Simulation summary

lead magnesium tin bromide PbMgSn$_2$Br$_8$ (space group P2/m) by r2SCAN+rVV10 → Pb 6s PDOS per atom integrated over occupied states 2.0, centroid of the occupied Pb 6s PDOS (E$_{VBM}$ = 0) -7.07 eV, Pb 6p PDOS per atom integrated over occupied states 1.4, Sn 5s PDOS per atom integrated over occupied states 2.0, centroid of the occupied Sn 5s PDOS (E$_{VBM}$ = 0) -5.04 eV, Sn 5p PDOS per atom integrated over occupied states 1.4
SrTi2F10 (space group C2/c) by DFT-r2SCAN → Ti 3d PDOS per atom integrated over occupied states 1.7, centroid of the occupied Ti 3d PDOS (E$_{VBM}$ = 0) -2.99 eV, F 2p PDOS per atom integrated over occupied states 5.5, centroid of the occupied F 2p PDOS (E$_{VBM}$ = 0) -1.82 eV